Compound; Symmetry; Functional; Remark; E_form [eV per atom]
monoclinic strontium magnesium carbide SrMg3C8; #8; PET-OMat-S (machine-learned potential); -; 0.32
tetragonal intermetallic Ru4AuAl5; #123; DFT-r2SCAN; -; -0.70
SrPt4Ga2; P42/mnm; DFT-r2SCAN; -; -0.81
rhombohedral intermetallic W2Co3Ni3; #155; DFT-PBEsol; -; -0.05
tetragonal titanium manganese antimonide TiMnSb; #129; GAM; -; -0.02
orthorhombic Ti4Fe2Ir4Pd2ZnGa3; #42; MACE-MPA-0 (machine-learned potential); -; -0.63
cubic intermetallic ScHfCuGa; #216; vdW-DF; doubtful: it includes the strain energy of another functional's geometry; -0.29
triclinic Zn3As2O8; #2; r²SCAN+D3(BJ); -; -1.53
orthorhombic Na2CdBr3Cl; #38; DFT-PBEsol; -; -1.42
monoclinic Pt2Se3S; #10; r²SCAN+D3(BJ); -; -0.45
tetragonal titanium palladium germanide Ti2PdGe2; #127; BEEF-vdW; -; -0.55
orthorhombic Ag2SbTe2Se; #36; r²SCAN-L; doubtful: it includes the strain energy of another functional's geometry; -0.04
monoclinic LiSbO2; #11; DFT-PBEsol; -; -1.65
monoclinic Ag2Ga4As2Se3S; #5; PET-OMat-S (machine-learned potential); -; -0.40
orthorhombic Al2NP; #26; DFT-HSE06; -; -0.91
tetragonal intermetallic MgMo2Ni2Rh; #107; DFT-r2SCAN; -; -0.08